First-principles data

| crystal | space group | system | functional | remark | result |
|---|---|---|---|---|---|
| orthorhombic SrYAgTe3 | #63 | - | PBEsol | doubtful | mean clamped-ion dielectric constant 9.804; mean long-wavelength refractive index 3.131 |
| trigonal SrNiSO6 | #149 | - | LDA | doubtful | mean clamped-ion dielectric constant 6.312; mean long-wavelength refractive index 2.512 |
| triclinic AuAlSeS | #2 | - | r2SCAN | - | mean clamped-ion dielectric constant 8.164; mean long-wavelength refractive index 2.857 |
| orthorhombic Ga3AlPAs3 | #25 | +1% biaxial strain in the (001) plane | PBEsol | doubtful | mean clamped-ion dielectric constant 12.03; mean long-wavelength refractive index 3.468 |
| orthorhombic Ag3Cl2At | #44 | - | r2SCAN | doubtful | mean clamped-ion dielectric constant 4.435; mean long-wavelength refractive index 2.106 |
| Sn3Ge2SiN8 | R3m | - | PBEsol | doubtful | mean clamped-ion dielectric constant 7.243; isotropic average of the lattice thermal conductivity tensor at 300 K 19.44 W/mK; basal-plane (⊥ c) lattice thermal conductivity at T = 300 K 18.29 W/mK; κL,c(300 K) 21.74 W/mK; mean phonon thermal conductivity κph at 300 K, excluding phonon-isotope scattering 20.15 W/mK; mean long-wavelength refractive index 2.691 |
| tetragonal CuSc2AsS2 | #119 | - | PBEsol | doubtful | mean clamped-ion dielectric constant 8.921; mean long-wavelength refractive index 2.987 |
| cubic CuGaC4N4 | #215 | - | PBEsol | - | mean clamped-ion dielectric constant 2.892; mean long-wavelength refractive index 1.701; optical birefringence (extraordinary minus ordinary) 0.000 |
| rock salt CaPo | - | - | PBEsol | doubtful | mean clamped-ion dielectric constant 8.002; mean long-wavelength refractive index 2.829 |
| trigonal Mg2Pb4Se5Te | #156 | - | PBEsol | - | mean clamped-ion dielectric constant 8.019; mean long-wavelength refractive index 2.832 |
| cubic LiScNiPb | #216 | - | r2SCAN | doubtful | mean clamped-ion dielectric constant 22.63; mean long-wavelength refractive index 4.758 |
| Mg3Zn3S5Se | P3m1 | - | r2SCAN+D3(BJ) | - | mean clamped-ion dielectric constant 4.663; mean long-wavelength refractive index 2.159; optical birefringence (extraordinary minus ordinary) -0.041 |